aluminium vanadate (AlVO4) (F-43m, cubic), Ti substituting for vanadium, with 25% titanium; mBEEF; net spin magnetization integrated over the cell: 1 μB; max. atomic spin moment m_s: 0.171 μB